We ran r2SCAN meta-GGA on La2O4Sr in Fd-3m, cubic and found that its lattice thermal conductivity along the most conductive direction at 600 K (BTE, r2SCAN) is 3.86 W/m·K.
We ran HSE06 hybrid DFT on orthorhombic GeN2Zn and found that its computed E_gap is 3.3 eV. Experiment gives GeN2Zn (Pna21) a band gap of 3.3 eV (orthorhombic).
When Hf2ZnC in P63/mmc is calculated with r2SCAN meta-GGA, the ΔEf is -0.6 eV per atom.
When BaO3 in Aea2 is calculated with HSE06 hybrid DFT, the computed E_gap is 4.5 eV.